Simulation summary

With rev-vdW-DF2, we obtain for PbHgSe2 (space group Amm2, #38) an average volume per atom of 26.4 Å3/atom.

Calculations on omega-Ti (+3.6% shear strain between [11-20] and [1-100]) with AM05 yield a calculated electronic band gap of 0.00 eV. In experiments on unstrained Ti (hexagonal), the band gap is 0 eV (a metal, no gap).

Calculations on MgPbS2 (space group Pmc21, #26) with DFT (r2SCAN) yield a CBM effective mass of 0.64 m_0.

Calculations on RuCo2NiAl2 (space group P3m1, #156) (at 2.5 GPa) with DFT (LDA) yield a net spin moment of 0.15 μ_B/atom.

With WC, we obtain for NaAgSe (space group Cmme, #67) (remark: doubtful: it includes the strain energy of another functional's geometry) a ΔEf of -0.52 eV per atom.

With hybrid DFT (HSE06), we obtain for Sc4TaCd5 (space group P4/mmm, #123) a lowest q = 0 optical phonon frequency ν_opt (minus sign if imaginary) of 56.94 cm-1.

Calculations on Sr6SiGeO2 (space group P4/mmm) with DFT (LDA) yield a ΔEf of -1.57 eV per atom.

Calculations on Zn2Cd2S3Se (space group Pmm2) with CAM-B3LYP yield a calculated electronic band gap of 4.92 eV.